Computed values

GdFeSi (P4/nmm), silicon-site indium (In_Si), substituted fraction x = 1/8; DFT-PBEsol; average DOS within approximately ±0.4 eV of the Fermi level: 0.950 states/eV per atom; DOS spin polarization near EF: -5.93 %; net spin magnetization integrated over the cell: 59.29 μB; highest spin moment of any atom: 7.066 μB
SrAgSi (I4̄m2); DFT-r2SCAN; average DOS within approximately ±0.4 eV of the Fermi level: 0.526 states/eV per atom
Hf4NbC2N3 (C2/m), neutral N vacancy (next to 6 Hf), 30-atom cell; HLE17; average DOS within approximately ±0.4 eV of the Fermi level: 0.315 states/eV per atom
YbIr2 (Fd-3m), neutral Yb vacancy, 24-atom cell; DFT-PBEsol (remark: doubtful: the average over energy may be far from the value at the Fermi level itself, and can even change the other way); average DOS within approximately ±0.4 eV of the Fermi level: 1.105 states/eV per atom
Zr₂AgIn (I4/mmm); DFT-PBEsol; average DOS within approximately ±0.4 eV of the Fermi level: 0.920 states/eV per atom
Sc₂Ag₃Ga₂ (C2/m), gallium-site mercury (Hg_Ga), substituted fraction x = 1/8; DFT-HSE06; average DOS within approximately ±0.4 eV of the Fermi level: 0.459 states/eV per atom
La₂Sc₂Ge₂N (I4/mmm); BEEF-vdW (remark: doubtful: the average over energy may be far from the value at the Fermi level itself, and can even change the other way); average DOS within approximately ±0.4 eV of the Fermi level: 0.689 states/eV per atom
BiSbAs₂ (Pm), neutral antimony antisite on the bismuth site (Sb_Bi), 32-atom supercell; DFT-r2SCAN; average DOS within approximately ±0.4 eV of the Fermi level: 0.127 states/eV per atom
Au₂AgCuIn₂ (P4̄m2), neutral copper self-interstitial (Cuᵢ), 24-atom supercell; r²SCAN+SOC; average DOS within approximately ±0.4 eV of the Fermi level: 0.344 states/eV per atom
MnPd₁₄Au (P4/mmm); HISS; average DOS within approximately ±0.4 eV of the Fermi level: 0.406 states/eV per atom; DOS spin polarization near EF: -57.88 %; highest spin moment of any atom: 4.526 μB
MgTaRuCo (F-43m), Rh substituting for Co, 1 in 8; MS0; average DOS within approximately ±0.4 eV of the Fermi level: 0.249 states/eV per atom
PdAu₄Ag₄ (I4/mmm), silver-site platinum (Pt_Ag), substituted fraction x = 1/12; DFT-HSE06; average DOS within approximately ±0.4 eV of the Fermi level: 0.232 states/eV per atom
La4GeAs2 (I-42d), P substituting for As, 1 in 8; DFT (LDA); average DOS within approximately ±0.4 eV of the Fermi level: 0.774 states/eV per atom
cubic BaFeO₃, iron-site vanadium, substituted fraction x = 1/7; r²SCAN+rVV10; average DOS within approximately ±0.4 eV of the Fermi level: 0.141 states/eV per atom; DOS spin polarization near EF: 40.09 %; net spin magnetization integrated over the cell: 24.97 μB; highest spin moment of any atom: 3.489 μB
Sc₄Co₃Zn (P4/mmm); DFT-r2SCAN; average DOS within approximately ±0.4 eV of the Fermi level: 0.507 states/eV per atom; DOS spin polarization near EF: 16.32 %; highest spin moment of any atom: 1.190 μB
HfPd₂In (P4/mmm), indium-site aluminum (Al_In), biaxially strained by +1.6% in the ordered crystal's own (001) plane, 1 out of 8; optPBE-vdW; average DOS within approximately ±0.4 eV of the Fermi level: 0.532 states/eV per atom
In2Al2N3P (Pm), neutral N vacancy (site 1 of 3), 32-atom cell; HSE12s; average DOS within approximately ±0.4 eV of the Fermi level: 0.094 states/eV per atom
Fe3O4 (I41/amd), Ir substituting for Fe (6-fold site), 1 in 12; HISS (remark: doubtful: the cell isn't fully relaxed); average DOS within approximately ±0.4 eV of the Fermi level: 0.000 states/eV per atom; net spin magnetization integrated over the cell: 51 μB; highest spin moment of any atom: 4.270 μB
Ni₂BiSbP₂ (P2₁); DFT-HSE06; average DOS within approximately ±0.4 eV of the Fermi level: 0.251 states/eV per atom
SnGeIn4Se8 (R3m); DFT-r2SCAN; average DOS within approximately ±0.4 eV of the Fermi level: 0.227 states/eV per atom
Zr6InAl (Pm-3); DFT-HSE06; average DOS within approximately ±0.4 eV of the Fermi level: 0.901 states/eV per atom
Pd₅Ni₄ (Immm), nickel-site copper (Cu_Ni), 25% Cu substitution; WC; average DOS within approximately ±0.4 eV of the Fermi level: 1.403 states/eV per atom; DOS spin polarization near EF: -47.33 %; net spin magnetization integrated over the cell: 3.494 μB; highest spin moment of any atom: 0.820 μB
Ti₃Mn₈Ga (P3m1); vdW-DF-cx; average DOS within approximately ±0.4 eV of the Fermi level: 1.153 states/eV per atom
Ru₂RhCoAl₄ (R3̄m), neutral vacancy on the cobalt sublattice (V_Co), 32-atom supercell; SG4; average DOS within approximately ±0.4 eV of the Fermi level: 0.505 states/eV per atom
Mg₅AgZn₂ (Fmmm), neutral oxygen in an interstitial position (Oᵢ), 32-atom supercell; DFT-r2SCAN; average DOS within approximately ±0.4 eV of the Fermi level: 0.288 states/eV per atom
YNi₄Cu₈ (C2/m), neutral hydrogen in an interstitial position (Hᵢ), 26-atom supercell; DFT-HSE06; average DOS within approximately ±0.4 eV of the Fermi level: 0.316 states/eV per atom
BaGaP2O8 (C2/m), S substituting for P, 1 in 8; r²SCAN+D4 (remark: doubtful: the average over energy may be far from the value at the Fermi level itself, and can even change the other way); average DOS within approximately ±0.4 eV of the Fermi level: 0.595 states/eV per atom
In₃Se₄ (P4̄3m), indium-site aluminum (Al_In), 4.17% Al substitution; DFT-PBEsol; average DOS within approximately ±0.4 eV of the Fermi level: 0.377 states/eV per atom
Y₂PdGa (P4/mmm), gallium-site aluminum (Al_Ga), substituted fraction x = 1/8; DFT-PBEsol; average DOS within approximately ±0.4 eV of the Fermi level: 0.597 states/eV per atom
Ti₂Sn₃SSe₉ (P1), selenium-site bromine (Br_Se) (site 6 of 9), substituted fraction x = 1/18; r²SCAN+D3(BJ); average DOS within approximately ±0.4 eV of the Fermi level: 0.220 states/eV per atom
Li2CaAg2As2 (R-3m), neutral Ag vacancy, 28-atom cell; MS-B86bl; average DOS within approximately ±0.4 eV of the Fermi level: 0.127 states/eV per atom
LaPdSi₂ (Cmcm); DFT-HSE06; average DOS within approximately ±0.4 eV of the Fermi level: 0.322 states/eV per atom